| formula | space group | case | method | remark | result |
|---|---|---|---|---|---|
| PtSSe | - | sheet | r²SCAN | doubtful | ionization potential (IP) 6.65 eV |
| Nb2Te3 | P21/m | (110) surface, 9.5 Å film | HISS | - | CBM depth below vacuum 3.47 eV |
| Sn4TiSe10 | - | neutral missing Se atom (V_{Se}) (site 5 of 5) in a sheet, relative to the pure elements, supercell of 30 atoms | PET-OMat-S (machine-learned potential) | - | formation energy E_f 0.98 eV |
| CaCu6Si2 | P4/mmm | - | rev-vdW-DF2 | - | density of states within about 0.4 eV of the Fermi energy 0.292 states/eV per atom |
| ullmannite-type BiIrSe(001) surface | - | 9.4 Å thick film | PBEsol | - | work function Φ 4.58 eV |
| half-Heusler SnPtSc(110) surface | - | 6.7 Å thick film | r²SCAN | - | work function Φ 4.00 eV |
| ZnCaO2 | No. 152 | Ga on the Zn site (Ga_{Zn}), 1/9 substitution | r²SCAN | - | lattice constant a 5.427 Å; lattice parameter c 6.374 Å; ⟨d⟩ from the doped site to its 4 NNs 1.867 Å; volumetric strain based on volume per atom -0.037 % |
| Ta2NbV2C5 | No. 166 | - | HSE06 | doubtful: the cells may differ in a second way, such as a distortion that only some of them made, so their differences needn't come from the stated change | density of states within about 0.4 eV of the Fermi energy 0.306 states/eV per atom |
| ilmenite nickel titanate | - | Pb on the Ni site (Pb_{Ni}), 1/8 substitution | LDA | not the ground state | total magnetization of the cell 14 μB; highest spin magnetic moment among all atomic sites 1.505 μB |
| AlPtCaSr(11-20) surface | No. 160 | 6.5 Å thick film | r²SCAN | doubtful | density of states within about 0.2 eV of the Fermi energy 0.815 states/eV per atom |
| SnGe5(010) surface | No. 11 | H-terminated 6.2 Å slab | PBEsol | - | ionization potential (IP) 4.55 eV |
| Nb2AuC | P63/mmc | N substituting for C, 1 in 8 | PET-MAD-S 1.6 (machine-learned potential) | - | substitution energy E_sub -0.86 eV |
| CrAl2 | Cmcm | neutral Al vacancy (next to 10 Al and 4 Cr), 48-atom cell | r²SCAN | - | average outward breathing displacement of the defect's nearest neighbours -0.058 Å; largest displacement of a host atom 0.301 Å |
| La3Si2CO9F3 | Amm2 | - | r²SCAN | - | average electron effective mass 0.73 m_e |
| CsNaCd2Sb2 | P-3m1 | Ge substituting for Sb, 1 in 8 | r2SCAN+SOC | - | density of states within about 0.4 eV of the Fermi energy 0.270 states/eV per atom |
| Ir7Rh2 | P-31m | (0001) surface, 13.2 Å film | r²SCAN | - | average nearest-neighbor distance ⟨dNN⟩ 2.668 Å; distance between the top and bottom atomic planes of the slab 10.96 Å; shortest interatomic contact 2.646 Å |
| ordered Cd0.75Zn0.25S0.5Se0.5 | No. 35 | neutral Zn-on-Cd antisite defect (Zn_{Cd}) (site 1 of 2), cell size N_atoms = 32 | AM05 | - | calculated largest gap near EF 0.910 eV; calculated electronic gap between occupied and empty levels 0.910 eV |
| pyrite lithium superoxide(001) surface | - | 9.6 Å thick film | HSE06 | - | calculated lowest direct band-gap energy E_dir 1.839 eV |
| RhIr2Fe(100) surface | No. 139 | 7.6 Å thick film | PET-OMat-S (machine-learned potential) | - | surface formation energy 2.69 J/m² |
| D022 tantalum trialuminide | - | Pt on the Al site (Pt_{Al}) (site 2 of 2), 1/27 substitution | HSE06 | doubtful | substitution energy E_sub -0.98 eV |
| Hf4AuC2S | P-6m2 | B substituting for C, 1 in 8 | PBEsol | - | substitution energy E_sub 0.81 eV |
| MgMoN2 | P63/mmc | (11-20) surface, 5.8 Å film | LDA | doubtful: it includes the strain energy of another functional's geometry | surface formation energy 3.59 J/m² |
| InSn3 | P63/mmc | (0001) surface, 10.9 Å film | PBEsol | - | calculated band gap 0.00 eV |
| Al3Ta5C | No. 162 | In on the Al site (In_{Al}), 1/18 substitution | SevenNet-l3i5 (machine-learned potential) | - | substitution energy E_sub 1.26 eV |